Computed values

ordered Sn0.125Ge0.25Si0.625 in I-42m, no. 121 by hybrid DFT (HSE06) => calculated widest gap near the Fermi level 1.061 eV, calculated gap between filled and empty levels 1.061 eV
intermetallic V5Cr4Ni in P4/mmm, no. 123 by HISS => density of states within about 0.2 eV of the Fermi level 0.551 states/eV per atom